{"compound": "fluorine-terminated bixbyite-type In₂O₃(111) with a F surface density of 3.4 nm⁻²", "system": "ligand transfer F* + SiHCl(CH3)2 → H* + SiFCl(CH3)2, which hands H to a top In atom (originally bonded to 3 O and 3 F), A = 1.78 nm² per surface cell", "method": "ωB97M-V//r2SCAN+rVV10", "remark": "not checked against measurements", "adsorption energy before reaction (negative if bound) [eV]": -0.53, "E_rxn, isolated reactants to isolated products [eV]": 0.21, "E(adsorbed products) − E(separated reactants) [eV]": -0.49, "desorption energy of the volatile product [eV]": 0.70}